Q: What does RPBE//rev-vdW-DF2 give for conversion of the ring species cyclo[CH₂CH₂CH₂CH₂CH₂CH₂]* to cyclo[CH₂CH₂CH₂CH₂CH₂CH]* with release of H* onto Mo(110) (remark: the reactant is unbound in this method, so this means little)?
A: The activation barrier from the adsorbed reactant is 0.97 eV.

Q: What does r2SCAN+rVV10//rev-vdW-DF2 give for the reaction RuCp2* → Ru(Cp)* + (Cp)* on Ru(10-15) (remark: the same calculation in rev-vdW-DF2 missed its lab check; DFT didn't follow the whole path)?
A: The activation barrier from the adsorbed reactant is 0.02 eV and the energy of the transition state relative to the gas-phase reactant is -3.80 eV.